Simulation summary

| formula | space group | theory | bulk modulus B [GPa] |
|---|---|---|---|
| Hg3 S2 Te4 Zn3 | P3m1, No. 156 | PBEsol | 49 |
| Mg3Hf2ZrIr3Al3 | Imm2 | PBEsol | 153 |
| Ca3 S8 Sn1 Sr3 | R-3m, No. 166 | PBEsol | 50 |
| As2 Cs1 Rb1 Sr2 | P4mm, No. 99 | PET-MAD-S 1.6 (machine-learned potential) | 19 |